DFT results

| Compound | Symmetry | Functional | Remark | Total magnetic moment per atom [μB per atom] |
|---|---|---|---|---|
| GeIr3 | I4/mcm | DFT (r2SCAN) | - | 0.00 |
| BiCu2Mg28AlO32 | Cmmm | r²SCANh | - | 0.00 |
| Cs2Te3 | Cmc21 | DFT (r2SCAN) | - | 0.00 |
| Al9N9Sr19 | C2/m | r²SCAN+rVV10 | the magnetic order is undecided | 0.01 |
| Ag2(NO3)I | P212121 | DFT (r2SCAN) | - | 0.00 |
| AgF48In8P7 | P1 | DFT (r2SCAN) | - | 0.00 |
| CrO4Sr2 | Immm | r²SCAN+U | - | 0.00 |
| Sc4SeS5 | C2/m | DFT (r2SCAN) | - | 0.00 |
| Mn6GaSnC2 | P4/mmm | DFT (r2SCAN) | - | 0.00 |
| InLaPt | P-62m | r²SCAN+rVV10 | - | 0.00 |
| rhombohedral KNbO3 | - | DFT (r2SCAN) | - | 0.00 |
| GaHo6Ni2 | Immm | DFT (r2SCAN) | 4f moments left out | 0.00 |